{"formula": "ReCl6", "sg": "P-31m", "case": "+1% biaxial strain in the (0001) plane", "xc": "r2SCAN+rVV10", "magnetic moment [μB/atom]": 0.1}
{"formula": "C8H28F10N4O2Ti2", "sg": "P2_1/c", "case": "at 2.5 GPa", "xc": "PBEsol", "remark": "not the ground state", "magnetic moment [μB/atom]": 0.0}
{"formula": "Pt2NiAgCo8", "sg": "P2/m", "case": "-2% uniaxial strain along [010]", "xc": "BEEF-vdW", "magnetic moment [μB/atom]": 1.3}
{"formula": "PtCo5Al6", "sg": "Cmmm", "case": "at 2 GPa", "xc": "SOGGA", "magnetic moment [μB/atom]": 0.1}
{"formula": "Pd3Co2In2", "sg": "C2/m", "case": "-3% biaxial strain in the (100) plane", "xc": "MVS", "magnetic moment [μB/atom]": 0.5}
{"formula": "Co4Rh5Zn", "sg": "P4/mmm", "case": "+2% uniaxial strain along [100], other dimensions held", "xc": "PBEsol", "magnetic moment [μB/atom]": 0.8}
{"formula": "L12 Fe3Pt", "case": "+1% biaxial strain in the (111) plane", "xc": "r2SCAN+SOC", "magnetic moment [μB/atom]": 2.3, "experiment": "unstrained Fe3Pt (Cu3Au type, Pm-3m): saturation moment per atom 2.24 μB (0 K, ordered state)"}
{"formula": "Fe3As", "sg": "Pm-3m", "xc": "HSE06", "magnetic moment [μB/atom]": 2.3}
{"formula": "CaFeSb2O6", "sg": "R3", "xc": "AK13", "magnetic moment [μB/atom]": 0.4}
{"formula": "Ru3AlCo3", "sg": "R3m", "case": "-3.6% uniaxial strain along [0001], other dimensions held", "xc": "PBEsol", "remark": "not the ground state", "magnetic moment [μB/atom]": 0.5}
{"formula": "CoNi5Al", "sg": "I4mm", "xc": "WC", "magnetic moment [μB/atom]": 0.5}
{"formula": "RuTi2O6", "sg": "P312", "xc": "LDA", "magnetic moment [μB/atom]": 0.2}